Ba12Pd5Cu in C2/m, no. 12 | r²SCAN+rVV10 | magnetic moment per atom 0.00 Bohr magnetons per atom